First-principles data

According to r2SCAN meta-GGA, BaGe₂Mn₂O₈ (space group P-1) has a calculated E_g sampled on the k-grid (possibly larger than the full-zone gap, set to 0 when less than 0.1 eV) of 1.12 eV. According to revPBE, AgCa₂Co (space group P4/mmm) (+2% biaxial (001) strain at constant perpendicular cell length) has a total magnetic moment per atom of 0.24 μB per atom. At the GFN1-xTB (tight binding) level, SnSi7Ge8 (space group Cm) shows a hole effective mass m_h* harmonically averaged over directions of 0.177 m_e. At the DFT (PBE) level, AgCo (space group P-6m2) shows an average DOS within approximately ±0.2 eV of the Fermi level of 1.077 states/eV per atom, a mean carrier speed at the Fermi energy of 3.214 10⁵ m/s, a spin polarization near E_F of -72.63 % and a highest spin moment of any atom of 1.763 Bohr magnetons.